First-principles data

When the reaction Ni(acac)2(g) + 13/11 SiH4(g) → Ni(s) + 13/11 SiH3OC(CH3)(CHC(CH3)(O))(g) + 4/11 CH3C(CH2)OH(g) + 13/11 C2H4(g) + 7/11 CO2(g) (acac: acetylacetonate) is calculated with CCSD(T) with measured sublimation enthalpies, the reaction enthalpy at 298 K is 0.18 eV.